## LiPdPt6 (Fm-3m), (111) facet
RPBE results
remark: on the LiPt3 side of (111), nearest to Pt
barrier to splitting gaseous O2 in RPBE: 0.03 eV